Calculated properties

| Compound | Space group | Case | Theory | Remark | Result |
|---|---|---|---|---|---|
| bare Cu(111) surface | - | one impact of a neutral 5 eV Cl atom, incident along the normal, aimed at a point 0.1 Å from the highest Cu atom, on a line that passes 0.10 Å from Cu at the top and 1.36 Å from Cu 2.1 Å below the top, slab at 0 K | r2SCAN molecular dynamics | one trajectory, not a mean | max. Cl depth relative to the highest host atom (positive below, negative above) -1.49 angstrom; projectile–Cu distance of closest approach 1.55 angstrom |
| perovskite SrTiO3 | - | stress-free, space group R3c | PBEsol | not checked against measurements; its symmetry isn't settled | lowest optical phonon frequency ω(Γ) for the 20-atom cell with no LO-TO correction 23 cm⁻¹; highest Γ-point optical phonon frequency (20-atom cell, without LO-TO splitting) 822 cm⁻¹ |
| surface reaction Rh(C₂H₄)(PF₃)₂_ads → Rh(PF₃)₂_ads + C₂H₄_ads over Rh(111) | - | - | harmonic transition-state theory on RPBE//rev-vdW-DF2 | - | log10(kf/s⁻¹) at 200 °C 10.7; log10(kf/s⁻¹) at 300 °C 11.2; log10(kf/s⁻¹) at 400 °C 11.5; log10 of the reverse reaction rate per site in s⁻¹ at unit coverages and 300 °C 6.8 |
| bare W(110) versus AlN(0001), with NH2 on three in four of the top Al atoms and NH3 on the rest | - | initial uptake of tetrakis(dimethylamido)hafnium after the inhibitor butanal (100 Pa; a full layer wherever it stays), precursor at 10 Pa | transition-state theory on rev-vdW-DF2//r2SCAN+rVV10 (no better than guessing on published processes) | this method missed its lab check on sticking probabilities; first steps on ideal surfaces, not a film's selectivity; this approach missed its lab check on selectivity; uptake on AlN is rough; uptake on W(110) may be too high | log10[uptake rate on W(110) / uptake rate on AlN] at 150 °C -8.3; log10[uptake rate on W(110) / uptake rate on AlN] at 250 °C -7.2; log10[uptake rate on W(110) / uptake rate on AlN] at 350 °C -6.4 |
| monoclinic polymorph of ZrO₂ (space group P21/c) | - | clamped to the polar phase's (101) plane at -1% biaxial strain, in its own lowest orientation | PBEsol | not checked against measurements; the monoclinic phase is strongly distorted | mean static dielectric constant at fixed strain 33.7; static permittivity normal to the film (at fixed strain, with its long axis at about 45° to the film's normal, its twofold axis in the film's plane and the normal within its acute angle) 29.1; mean electronic dielectric constant 5.30; minimum principal value of the static relative permittivity tensor at fixed strain 18.3; intermediate principal value of the clamped static dielectric tensor 28.2; maximum principal static dielectric constant, strain-clamped 54.6 |
| 2H-tungsten diselenide | - | Ca on the W site (Ca(W)) | DD-RSH-CAM | a charge may not be stable; a further charge may be stable | lower limit of the stable charge states -2 e |
| zirconium-doped wurtzite AlN (6.25% of the cation sites) with 2.08% compensating cation vacancies | - | (0001) film at +3% biaxial strain, one quasi-random Al44Zr3N48 cell | LDA | not checked against measurements | ε⊥^S (static, E ⊥ c) 9.21; κ33 (static, fixed strain) 13.37 |
| CH₃CH₂CH₂CH₂(ads) → CH₃CH₂CH₂CH(ads) + H(ads) on NiSi(010) (Ni/Si termination, b < a < c) | - | - | harmonic transition-state theory on rev-vdW-DF2 | this method missed its lab check on barriers | log10(kf/s⁻¹) at 200 °C -0.5; log10(kf/s⁻¹) at 300 °C 1.9; log10(kf/s⁻¹) at 400 °C 3.6; log10 of the reverse reaction rate per site in s⁻¹ at unit coverages and 300 °C 0.8 |
| rutile SnO2 | P42/mnm | interstitial F, in the lowest form on its migration path | HSE06 | not checked against measurements | minimum principal component of the elastic dipole tensor, charge state -1, Fermi level at the valence band maximum (positive for expansion) 1.1 eV; intermediate principal value of the force dipole tensor (elastic dipole, positive for dilation of the crystal) in the -1 charge state, EF at the valence band top 2.9 eV; P1 in the -1 charge state for EF = Ev (elastic dipole principal values ordered P1 ≥ P2 ≥ P3, positive for dilatation of the crystal) 5.3 eV |
| asymmetric 64° grain boundary in hexagonal close-packed ruthenium with boundary planes (8 -9 1 12)/(3 2 -5 -18) | - | - | r²SCAN | not checked against measurements | grain-boundary energy γGB 2.11 J m⁻² |
| amorphous InGaZnO4 of low density (5.53 g/cm³) | - | O atom (neighbours Zn at 2.06 Å (which has 4 O), In at 2.09 Å (5 O), In at 2.12 Å (3 O), In at 2.17 Å (5 O); 2.53 Å from the defect) at an O vacancy holding one H (charge -1; as H on metal; the missing O was bonded to 1 In, 1 Ga and 1 Zn; nearest metals Ga at 1.8 Å, Zn at 1.9 Å, In at 2.6 Å, Ga at 2.8 Å and Ga at 3.4 Å) | LAK on r2SCAN geometries | such values missed their lab check; a learned potential made the glass; metals trap two of the electrons, and in HSE06 such forms are almost never as stable as charge +1; the sign means little, as η is near 1 | NQCC C_Q for ¹⁷O 1.91 MHz; asymmetry ηQ of the quadrupole coupling tensor 0.98 |
| two H sitting in one O vacancy of amorphous In-Zn oxide having In:Zn = 1:5 | - | mean over sites | DD-PBE0 + transition-state theory with r2SCAN prefactors | a learned potential made the glass; not checked against measurements; in r2SCAN it would probably ionise first at some sites; a larger cell would probably lower r2SCAN's barrier at most sites | decimal logarithm of the per-second rate of the lowest-barrier step from two metal-bonded H to H₂ at 100 °C, charge 0 -4.6; decimal logarithm of the per-second rate of the lowest-barrier step from two metal-bonded H to H₂ at 250 °C, charge 0 0.7; decimal logarithm of the per-second rate of the lowest-barrier step from two metal-bonded H to H₂ at 400 °C, charge 0 3.6 |
| the gas-phase ion-pair formation e⁻ + TaCl4(OiPr) → TaCl3(OiPr)⁺ + Cl⁻ + e⁻ | - | - | r2SCAN-D4//ωB97X-D3(BJ) | not checked against measurements | thermodynamic threshold energy at 0 K 6.60 eV |
| silicon-I | - | substitutional Al next to substitutional B (Al(Si)–B(Si)), in its lowest form at each charge | DD-r2SCAN | - | relaxation volume for q = -1, EF at the VBM -11.8 Å3; relaxation volume in charge state -1 with the Fermi level at the conduction band minimum -9.0 Å3; dE_f/dε_∥ ((001) biaxial strain, tension positive, charge state -1, EF = E_VBM) 92 meV/%; strain sensitivity of the defect formation energy under [110] uniaxial tensile stress, signed minimum over orientations (q = -1, Fermi level at VBM) 24 meV/%; upper limit over orientations of the formation energy vs. tensile strain slope, uniaxial stress along [110], charge -1, Fermi energy at the valence band edge 62 meV/% |
| loss of I⁺ from gas-phase SnClI₃⁺ leaving neutral SnClI₂ | - | - | ωB97M-V//ωB97X-D3(BJ) | not checked against measurements | dissociation energy at 0 K 3.16 eV |
| gas-phase reaction SnCpMe3 → SnCpMe2 + Me | - | - | a collision-limit estimate on PBE0-D3(BJ) | not checked against measurements | upper limit of log10 k∞ (k∞ in s⁻¹) at 200 °C -12.2; upper limit of log10 k∞ (k∞ in s⁻¹) at 300 °C -6.8; upper limit of log10 k∞ (k∞ in s⁻¹) at 400 °C -3.1 |
| a-Al₂O₃/a-InGa₃Zn₂O₈ stack | - | O vacancy with added 2 H (charge +4; 0.7 Å into the amorphous InGa3Zn2O8 from the interface; nearest its centre are O at 1.4 Å, Ga at 1.8 Å and O at 1.9 Å) in a stack | PBEsol on HSE06 geometries | atoms' shifts narrowly missed their lab check; one small model of the interface; includes a wider rearrangement of the stack; the passivant doesn't stay bonded at the defect | O 1s ΔBE due to the defect (initial state, single atom, r = 3.1 Å from the defect centre) 2.40 eV; In 3d ΔBE due to the defect (initial state, single atom, r = 3.1 Å from the defect centre) 0.92 eV; Al 2p ΔBE due to the defect (initial state, single atom, r = 3.3 Å from the defect centre) 0.93 eV; Ga 2p ΔBE due to the defect (initial state, single atom, r = 3.4 Å from the defect centre) 0.91 eV; Ga 2p ΔBE due to the defect (initial state, single atom, r = 3.5 Å from the defect centre) 1.13 eV; Al 2p ΔBE due to the defect (initial state, single atom, r = 3.6 Å from the defect centre) 1.47 eV |
| polar orthorhombic (Pca21) Hf0.5Zr0.5O2 with La on 6.25% of the cation sites and compensating vacancies on 1.56% of the O sites | - | (001) film at -1% biaxial strain, one quasi-random Hf15Zr15La2O63 cell, single domain, axis 1 the long one and 3 along the polarization as counted from fluorite | r2SCAN+rVV10 | not checked against measurements | stiffness tensor element c44 89 GPa; stiffness tensor element c55 86 GPa; stiffness tensor element c66 123 GPa |
| substrate-free HfO₂ film 6 cation layers thick, cut parallel to the (-111) plane of the monoclinic P21/c crystal | - | 2×1 cell, bare, doped with 1 Si for Hf per 87 Å² cell, dopants in the outermost cation layer | one-shot HSE06 on r2SCAN+rVV10 orbitals and geometries | not checked against measurements | Si incorporation energy with uptake of α-cristobalite SiO2 and release of monoclinic HfO₂ 1.063 eV per Si |
| reaction TaCp(CO)3* → Ta(CO)3* + (Cp)* on Si-terminated TaSi2(10-12) | - | - | optB88-vdW//rev-vdW-DF2 | this method puts whole depositions too far uphill; the surface itself rearranges | reaction energy E_rxn, non-interacting separate adsorbates 0.62 eV |
| 4H-silicon carbide | - | Ir on the Si site (Ir(Si)), on the hexagonal site of Si, net spin 0 μB at charge +1 and 1 μB at charge 0 | HSE06 | from an extrapolated curve; such barriers missed their lab check, and real ones can be far lower | classical barrier for electron capture at charge state +1 (configuration-coordinate diagram) 0.97 eV |
| H-free amorphous silicon oxycarbide with 9 at.% C (Si₄₂C₁₀O₆₄ model) | - | one Ne atom, at one cell's bottleneck, in a ring of 7 Si and 7 O atoms, centred 2.28 Å from the nearest atom of the undisturbed glass, closest contact Ne to O 2.43 Å | PBE0-D3(BJ) on r2SCAN+rVV10 geometries | not checked against measurements; the glass is a bond-switching model | Ea for permeation (highest transition state on the easiest route through the glass vs. the free gas) 0.32 eV; activation energy for diffusion, from the most stable site to the top of the easiest path through the glass 0.39 eV |
| the gas-phase reaction [AlMeCl2]2 → 2 AlMeCl2 | - | - | a collision-limit estimate on CCSD(T)//PBE0-D3(BJ) | not checked against measurements | upper limit of log10 k∞ (k∞ in s⁻¹) at 200 °C 4.8; upper limit of log10 k∞ (k∞ in s⁻¹) at 300 °C 7.2; upper limit of log10 k∞ (k∞ in s⁻¹) at 400 °C 8.8 |
| amorphous 1:1:2 indium-gallium-zinc oxide | - | Ga atom (bonded to 4 O; 3.08 Å from the defect) at interstitial H (charge -1; as a hydroxyl; nearest metals Ga at 2.4 Å, In at 2.6 Å, Zn at 2.9 Å, Ga at 3.1 Å and Ga at 3.3 Å) | HSE06 on r2SCAN geometries | such values missed their lab check; a learned potential made the glass; metals trap two of the electrons, and in HSE06 such forms are almost never as stable as charge +1; includes a lasting rearrangement of the glass | ⁷¹Ga NMR quadrupolar coupling parameter C_Q -12.0 MHz |